DFT results

| Formula | Symmetry | System | Method | Result |
|---|---|---|---|---|
| Zn4Al4Sb3AsTe4 | Pm | - | r2SCAN+rVV10 | volume 28 Å³/atom |
| Sc2NiAl | P4/mmm | - | r2SCAN | shear modulus 46 GPa; Young's modulus 118 GPa |
| RuAl3(2 1 3) surface | I4/mmm | - | r2SCAN | work function 4.2 eV |
| NaAlTe3 | Pnma | temperature: 300 | derived from AMSET without the carriers' screening of phonons (r2SCAN's bands fitted to HSE06's, with spin-orbit coupling), and from the phonons' Boltzmann equation (r2SCAN+rVV10) | peak figure of merit with electrons at 600 K for the lattice scaled from 300 K 0.73 |
| β″-MgAl3 | - | - | r2SCAN | volume 17 Å³/atom |
| VMo3O11F | Pc | - | r2SCAN | shear modulus 30 GPa; Young's modulus 72 GPa |
| LiAgCo2O4(0001) surface | P63/mmc | spin-restricted | r2SCAN+U | ionization energy 3.1 eV |
| UWO6 | R-3 | - | r2SCANh | calculated least direct gap 3.07 eV; density 7.32 g/cm³; energy above competing phases 72 meV/atom |
| AlHf4Se8 | F-43m | - | r2SCAN+rVV10 | net magnetic moment 0.0 μB/atom |
| NaLa2AuO6 | P21/c | - | Slack's formula on r2SCAN's elastic constants | lattice thermal conductivity at 300 K by Slack's formula 3.1 W/(m K) |
| LiCu2Sn | P63/mmc | - | the RPA on formation and cohesion (on r2SCAN's orbitals) | cohesive energy by the RPA 3.06 eV per atom |
| SnSeS | P-3m1 | - | r2SCAN+rVV10 | formation energy -0.5 eV/atom |
| Ta4OsSb4 | I4/m | - | r2SCAN+rVV10 | volume 21 Å³/atom |
| Tm2NiGe6 | Cmce | - | r2SCAN | spin polarisation of the current, negative for the minority spin 0.00 %; lowest plasma frequency of any direction 1.53 eV; highest plasma frequency of any direction 2.65 eV; resistivity times mean free path 42.6 10⁻¹⁶ Ω m²; resistivity times mean free path, along the best axis 33.0 10⁻¹⁶ Ω m²; resistivity times mean free path, along the worst axis 94.4 10⁻¹⁶ Ω m² |
| Ca2SnTeO7 | Imma | - | HSE06 | calculated least direct gap 4.09 eV; density 5.18 g/cm³; energy above competing phases -2 meV/atom |
| Tc6RuPt | P-6m2 | - | r2SCAN | density 12.93 g/cm³; energy above competing phases 15 meV/atom; cohesive energy 6.36 eV/atom; states at Fermi level 0.92 per eV per atom |
| CaCu5 | P6/mmm | - | PBEsol | formation energy -0.1 eV/atom |
| high-temperature barium metagermanate | - | - | r2SCAN | electronic permittivity by r2SCAN 3.07 |
| ordered MgHf0.5Zr1.5N3 | C2/m | - | r2SCAN | formation energy -1.7 eV/atom |
| LuScSe2 | P4/mmm | - | PBEsol | density 7.61 g/cm³; energy above competing phases 23 meV/atom; states at Fermi level 0.55 per eV per atom |
| ZrTi2Nb2In | P4mm | - | r2SCAN | largest atomic moment 0.87 μB; magnetisation 0.00 T; size of the spin polarisation at Fermi level 0.00 %; lead of parallel spins over the best other order -28 meV per magnetic atom |
| Lu5Zr3Co16(1 1 0) surface | P-4m2 | - | r2SCAN | surface energy 2.1 J/m2 |
| V3SbO10 | P4/n | - | r2SCAN+rVV10 | net magnetic moment 0.0 μB/atom |
| Li2Sn2Te3 | R-3m | - | r2SCANh | volume 29 Å³/atom |